{"formula": "RhCo(101) slab", "sg": "P4/mmm", "case": "10.5-Å-thick slab", "xc": "BEEF-vdW", "computed bandgap energy [eV]": 0.00}
{"formula": "Rb₂InGaAs₂O", "sg": "Cm", "xc": "MACE-MPA-0+D3(BJ) (machine-learned potential)", "K_0 [GPa]": 34}
{"formula": "Ti₄Nb₃Pt₂", "sg": "P3̄m1", "xc": "LDA", "computed bandgap energy [eV]": 0.00}
{"formula": "PdTl₆", "sg": "P4/mmm", "xc": "MACE-MPA-0 (machine-learned potential)", "cell volume per atom [Å3/atom]": 29.1}
{"formula": "In₃GaP₄", "sg": "Pm3̄m", "xc": "optB88-vdW", "cell volume per atom [Å3/atom]": 21.1}
{"formula": "Sn₄Sb₂TeSe", "sg": "Fmm2", "case": "neutral Vac_Sb center, vs. pure elements, 32 atoms/cell", "xc": "PBEsol", "ΔE_f [eV]": 0.79}
{"formula": "half-Heusler NbIrGe", "sg": "F4̄3m", "case": "neutral Liᵢ center, vs. pure elements, 24 atoms/cell", "xc": "WC", "remark": "doubtful: it includes the strain energy of another functional's geometry", "ΔE_f [eV]": 0.13}
{"formula": "MgTiCuIn", "case": "(110) surface slab, t ≈ 11 Å, outermost In atoms replaced with Al", "xc": "r2SCAN", "magnetic moment per atom [Bohr magnetons per atom]": 0.27}
{"formula": "HfVS₂Se₂", "case": "ultrathin sheet", "xc": "HSE03", "maximum local spin moment [μB]": 1.536}
{"formula": "WRuCu₂Al₆", "sg": "C2", "xc": "BEEF-vdW", "density of states N(E) averaged over approximately E_F ± 0.4 eV [states/eV per atom]": 0.469}
{"formula": "SrLaGa₂(010) slab", "sg": "P2₁/m", "case": "8.7-Å-thick slab", "xc": "HSE06", "computed bandgap energy [eV]": 0.00}
{"formula": "HgZn₂Te₃", "sg": "Cm", "xc": "revPBE0", "computed largest energy gap near the Fermi level [eV]": 2.143, "computed gap between the highest occupied and lowest unoccupied levels [eV]": 2.143}
{"formula": "ZrTi₅Pt₄Ni₂", "sg": "Pm", "xc": "PBEsol", "E_f [eV atom⁻¹]": -0.77}
{"formula": "Sc₈FeCu₂", "sg": "C2/m", "xc": "r2SCAN", "cell volume per atom [Å3/atom]": 19.8}
{"formula": "Y3AlS", "sg": "R-3m", "xc": "PBEsol", "density of states N(E) averaged over approximately E_F ± 0.4 eV [states/eV per atom]": 0.560}
{"formula": "Mg₂LaZn₂", "sg": "I4/mmm", "xc": "r2SCAN", "density of states N(E) averaged over approximately E_F ± 0.2 eV [states/eV per atom]": 0.780}